Simulation summary

ligand redistribution TiHBr3(g) + SiH4(g) → TiH2Br2(g) + SiH3Br(g) by ωB97X-D3(BJ) => activation entropy at 298 K and 1 bar (from separated reactants, singlet path) -134.9 J/(mol K), zero-point contribution to the activation enthalpy (from separated reactants, singlet path) 6.1 kJ/mol
gas-phase reaction SiF(OCH3)3 + CH3OH → Si(OCH3)4 + HF by ωB97X-D3(BJ) => activation entropy at 298 K and 1 bar (from separated reactants, singlet path) -182.8 J/(mol K), zero-point contribution to the activation enthalpy (from separated reactants, singlet path) 1.5 kJ/mol
gas-phase conversion of CuI to Cu(SiCl3) via silylation by SiHCl3 with release of HI by ωB97X-D3(BJ) => activation entropy at 298 K and 1 bar (from separated reactants, singlet path) -133.4 J/(mol K), zero-point contribution to the activation enthalpy (from separated reactants, singlet path) -7.8 kJ/mol
gas-phase reaction TiBr2I2 + HI → TiBrI3 + HBr by ωB97X-D3(BJ) => activation entropy at 298 K and 1 bar (from separated reactants, singlet path) -139.8 J/(mol K), zero-point contribution to the activation enthalpy (from separated reactants, singlet path) -3.7 kJ/mol
the gas-phase silylation Ir(acac)3 + SiH4 → Ir(SiH3)(acac)2 + Hacac, Hacac: acetylacetone (enol), acac: acetylacetonate by ωB97X-D3(BJ) => activation entropy at 298 K and 1 bar (from separated reactants, singlet path) -132.3 J/(mol K), zero-point contribution to the activation enthalpy (from separated reactants, singlet path) -1.5 kJ/mol
gas-phase reaction WBr5 + PH3 → W(PH2)Br4 + HBr by ωB97X-D3(BJ) => activation entropy at 298 K and 1 bar (from separated reactants, doublet path) -159.5 J/(mol K), zero-point contribution to the activation enthalpy (from separated reactants, doublet path) -0.8 kJ/mol
the gas-phase protolysis SiHCl(CH3)2 + HCl → SiHCl2CH3 + CH4 by ωB97X-D3(BJ) => activation entropy at 298 K and 1 bar (from separated reactants, singlet path) -146.3 J/(mol K), zero-point contribution to the activation enthalpy (from separated reactants, singlet path) 5.8 kJ/mol
gas-phase ligand exchange Cu(dmap)2 + Zn(C2H5)2 → Cu(C2H5)(dmap) + Zn(C2H5)(dmap), dmap: 1-dimethylamino-2-propoxide by ωB97X-D3(BJ) => activation entropy at 298 K and 1 bar (from separated reactants, doublet path) -205.0 J/(mol K), zero-point contribution to the activation enthalpy (from separated reactants, doublet path) 1.3 kJ/mol
ligand redistribution SiF3CH3(g) + Al(CH3)3(g) → SiF2(CH3)2(g) + Al(CH3)2F(g) by ωB97X-D3(BJ) => activation entropy at 298 K and 1 bar (from separated reactants, singlet path) -186.8 J/(mol K), zero-point contribution to the activation enthalpy (from separated reactants, singlet path) 8.6 kJ/mol
the gas-phase protolysis Sn(CH3)4 + CH3OH → Sn(CH3O)(CH3)3 + CH4 by ωB97X-D3(BJ) => activation entropy at 298 K and 1 bar (from separated reactants, singlet path) -152.1 J/(mol K), zero-point contribution to the activation enthalpy (from separated reactants, singlet path) -6.5 kJ/mol
gas-phase metathesis Ni(C3H5)(C5H5) + SiH(CH3)3 → NiH(C5H5) + Si(CH2CHCH2)(CH3)3 by ωB97X-D3(BJ) => activation entropy at 298 K and 1 bar (from separated reactants, singlet path) -177.7 J/(mol K), zero-point contribution to the activation enthalpy (from separated reactants, singlet path) 2.5 kJ/mol
the gas-phase ligand exchange Sn(CH3)4 + AlCl3 → Sn(CH3)3Cl + Al(CH3)Cl2 by ωB97X-D3(BJ) => activation entropy at 298 K and 1 bar (from separated reactants, singlet path) -170.8 J/(mol K), zero-point contribution to the activation enthalpy (from separated reactants, singlet path) 5.0 kJ/mol
the gas-phase protolysis WH(CH3O)Cp2 + CH3OH → W(CH3O)2Cp2 + H2 by ωB97X-D3(BJ) => activation entropy at 298 K and 1 bar (from separated reactants, singlet path) -145.4 J/(mol K), zero-point contribution to the activation enthalpy (from separated reactants, singlet path) -14.0 kJ/mol
the gas-phase reaction Hf(MeCp)2(CH3)2 + Si(OH)(CH3)(OSiH3)2 → Hf(OSi(CH3)(OSiH3)2)(MeCp)(CH3)2 + MeCpH, second reactant: a molecular model of a silanol beside a methyl; surface modeled: a low-k organosilicate; MeCpH: 1-methylcyclopentadiene by ωB97X-D3(BJ) => activation entropy at 298 K and 1 bar (from separated reactants, singlet path) -219.2 J/(mol K), zero-point contribution to the activation enthalpy (from separated reactants, singlet path) -10.1 kJ/mol
abstraction reaction Cl + Cu(Me-amd) → HCl + Cu(CH3NC(CH3)NCH2) (gas phase), Me-amd: N,N'-dimethylacetamidinate by ωB97X-D3(BJ) => activation entropy at 298 K and 1 bar (from separated reactants, doublet path) -122.3 J/(mol K), zero-point contribution to the activation enthalpy (from separated reactants, doublet path) -12.6 kJ/mol
gas-phase reaction of the precursor Rh(C2H4)2(acac) with the co-reactant GeH4, giving RhH(C2H4)2(GeH3)(acac) by oxidative addition, acac: acetylacetonate by ωB97X-D3(BJ) => activation entropy at 298 K and 1 bar (from separated reactants, singlet path) -147.2 J/(mol K), zero-point contribution to the activation enthalpy (from separated reactants, singlet path) 5.9 kJ/mol